Calculated properties

## ruthenium (0001) surface with an ordered (2×2) oxygen adlayer in hcp hollows at 1/4 monolayer coverage, MoO2Cl2 adsorbed on a full inhibitor layer of (dimethylamino)trimethylsilane (bound by SiMe3(NMe2) → SiC3H9* + C2H6N*; 1.1 per nm²), less one molecule per cell,, 1.76 nm² cell
optB88-vdW//r²SCAN+rVV10 results
remark: not checked against measurements
adsorption energy for molecular (undissociated) adsorption, negative if favorable: -2.10 eV